{"compound": "SrNiBi2", "space_group": "#129", "method": "r2SCAN+rVV10", "nearest-neighbour Ni–Bi distance [Å]": 2.61, "shortest Bi–Bi bond length [Å]": 3.23, "nearest-neighbour Sr–Ni distance [Å]": 3.40}
{"compound": "Ca2Zn5Ge", "space_group": "#63", "method": "r²SCAN", "nearest-neighbour Zn–Ge distance [Å]": 2.50, "shortest Zn–Zn bond length [Å]": 2.50, "nearest-neighbour Ca–Zn distance [Å]": 3.08}
{"compound": "Mg2InSn2", "space_group": "#127", "method": "r²SCAN", "nearest-neighbour Mg–Sn distance [Å]": 3.01, "shortest In–In bond length [Å]": 3.15}
{"compound": "Sr3Ag2Sn7", "space_group": "#10", "method": "r²SCAN", "nearest-neighbour Ag–Sn distance [Å]": 2.69, "nearest-neighbour Sr–Sn distance [Å]": 3.38}